DFT results

formula; case; functional; remark; result
amorphous CaMgSi2O6; reaction Ca-O + H2O → Ca-OH + H-O of one molecule with one Ca-O bond, at one 2.27 Å bond picked as typical, with the attacked Ca bonded to 6 O, and the leaving O to 1 Si and 2 Ca at angles of 117° and 135° to the bond; r²SCAN+rVV10; "this method missed its lab check on reaction energies; a learned potential made the glass; other bonds change too; the search is unsure in glasses with a metal; the attacked bond doesn't fully break"; energy of the product minus that of the free molecule plus the empty glass 0.43 eV
gaseous CH3CHI; -; ωB97M-V//ωB97X-D3(BJ); not checked against measurements; adiabatic ionisation potential (AIP) 7.61 eV
amorphous indium gallium zinc oxide with an atomic ratio of In:Ga:Zn = 1:1:4; "Ga atom (bonded to 5 O; 3.16 Å from the defect) at interstitial H (charge +1; as a hydroxyl; nearest metals Zn at 2.3 Å, Zn at 2.4 Å, Zn at 2.4 Å, In at 2.5 Å and Zn at 2.6 Å)"; HSE06 on r²SCAN geometries; "such values missed their lab check; a learned potential made the glass; includes a lasting rearrangement of the glass; the sign means little, as η is near 1"; nuclear quadrupole coupling constant C_Q of ⁷¹Ga -18.1 MHz
amorphous Al2O3 with 7.2 OH per nm²; "reaction O-[C3H9Si]* + WCl5 → O-WCl4* + [C3H9Si]Cl at a full inhibitor layer of (dimethylamino)trimethylsilane (bound by SiMe3(NMe2) + H* → SiC3H9* + C2H7N; 2.7 per nm²), 1.11 nm² cell, gas at 10 Pa"; transition-state theory on rev-vdW-DF2//r²SCAN+rVV10; "not checked against measurements; one patch of a glass that a learned potential made; the slab has a lower form; with estimated vibrations"; decadic logarithm of the rate coefficient in s⁻¹ for reaction out of the adsorbed state at 400 °C 1.6